When ZnFeSb (P4/nmm) is calculated with r²SCAN-L (remark: doubtful: it includes the strain energy of another functional's geometry), the ΔE$_f$ is 0.08 eV/atom.
When the hafnium zirconium bromide HfZrBr$_8$ (No. 3) is calculated with r²SCAN+rVV10 (remark: doubtful: it includes the strain energy of another functional's geometry), the ΔE$_f$ is -1.82 eV/atom.
We ran SCAN on Al$_2$CS (No. 115) (remark: doubtful: it includes the strain energy of another functional's geometry) and found that its ΔE$_f$ is -0.71 eV/atom.
We ran LDA on Hf$_2$Pt$_2$Se$_7$Te (No. 156) (remark: doubtful: it includes the strain energy of another functional's geometry) and found that its ΔE$_f$ is -0.83 eV/atom.
When K$_2$MgGeSe$_3$S (No. 8) is calculated with vdW-DF2, the ΔE$_f$ is -1.15 eV/atom.
When FePt$_2$ intermetallic (No. 71) is calculated with GGA-PBEsol, the ΔE$_f$ is -0.17 eV/atom.
When Cs$_2$Li$_2$SSe (No. 99) is calculated with PET-MAD-S 1.6 (machine-learned potential), the ΔE$_f$ is -1.40 eV/atom.
We ran r²SCAN on the cesium silver chloride CsAg$_2$Cl$_3$ (No. 71) and found that its ΔE$_f$ is -1.20 eV/atom.
We ran LDA on Ti$_2$MoS$_5$Se (No. 8) (remark: doubtful: it includes the strain energy of another functional's geometry) and found that its ΔE$_f$ is -1.30 eV/atom.
We ran rev-vdW-DF2 on Ni$_2$Fe$_3$ intermetallic (No. 71) (remark: doubtful: it includes the strain energy of another functional's geometry) and found that its ΔE$_f$ is 0.01 eV/atom.
When the magnesium zinc selenide Mg$_3$Zn$_2$Se$_5$ (No. 119) is calculated with LDA (remark: doubtful: it includes the strain energy of another functional's geometry), the ΔE$_f$ is -0.98 eV/atom.
We ran r²SCAN on Cd$_3$Zn$_2$S$_4$Te (No. 160) and found that its ΔE$_f$ is -0.78 eV/atom.
When HfZrAu2 (P4mm) is calculated with RPA@r²SCAN, the ΔE$_f$ is -0.54 eV/atom.
We ran GGA-PBEsol on the calcium beryllium arsenide CaBe$_5$As$_4$ (No. 164) and found that its ΔE$_f$ is -0.28 eV/atom.
When Al2Ga2P2AsSb (Pmm2) is calculated with vdW-DF3-opt1, the ΔE$_f$ is -0.37 eV/atom.
When Sc$_4$Pd$_4$Ag$_3$Au intermetallic (No. 44) is calculated with PET-MAD-S 1.6 (machine-learned potential), the ΔE$_f$ is -0.68 eV/atom.
When the hafnium zirconium tungsten nitride HfZr$_3$W$_4$N$_4$ (No. 107) is calculated with r²SCAN, the ΔE$_f$ is -1.22 eV/atom.
We ran LDA on AgCoSeS (No. 8) (remark: doubtful: it includes the strain energy of another functional's geometry) and found that its ΔE$_f$ is -0.26 eV/atom.
We ran rev-vdW-DF2 on Au$_2$CuZn$_4$ intermetallic (No. 166) (remark: doubtful: it includes the strain energy of another functional's geometry) and found that its ΔE$_f$ is -0.14 eV/atom.
When the silver oxide Ag$_2$O (No. 136) is calculated with HSE, the ΔE$_f$ is 0.09 eV/atom. In the lab, Ag2O (Pn-3m) shows a formation enthalpy of -30.56 kJ/mol (298 K).
When the barium vanadium fluoride BaVF$_6$ (No. 166) is calculated with AM05, the ΔE$_f$ is -3.41 eV/atom.
We ran LDA on MgY$_2$SiO$_6$ (No. 87) (remark: doubtful: it includes the strain energy of another functional's geometry) and found that its ΔE$_f$ is -3.59 eV/atom.
We ran optPBE-vdW on Sn$_2$Se$_2$S (No. 6) and found that its ΔE$_f$ is -0.42 eV/atom.
When InMg$_5$ intermetallic (No. 123) is calculated with HSE, the ΔE$_f$ is -0.03 eV/atom.
We ran r²SCAN on Mg$_2$CoZn$_3$ intermetallic (No. 166) and found that its ΔE$_f$ is -0.11 eV/atom.
When the magnesium molybdenum bromide MgMoBr$_6$ (No. 148) is calculated with r²SCAN, the ΔE$_f$ is -1.13 eV/atom.
We ran LDA on TaPt2Se5Te (Cm) (remark: doubtful: it includes the strain energy of another functional's geometry) and found that its ΔE$_f$ is -0.43 eV/atom.
When Lu2Si2O7 (Fd-3m) is calculated with OFR2, the ΔE$_f$ is -3.19 eV/atom.
When Mg$_3$Cu$_2$Zn intermetallic (No. 65) is calculated with GGA-PBEsol, the ΔE$_f$ is -0.06 eV/atom.
We ran vdW-DF-cx on Cu$_2$SnSSe$_2$ (No. 36) (remark: doubtful: it includes the strain energy of another functional's geometry) and found that its ΔE$_f$ is -0.28 eV/atom.
We ran LDA on Ru2AlSi (Fm-3m) and found that its ΔE$_f$ is -0.72 eV/atom.
When the niobium tungsten molybdenum boride NbW$_2$MoB$_4$ (No. 38) is calculated with MS-PBEl, the ΔE$_f$ is -0.49 eV/atom.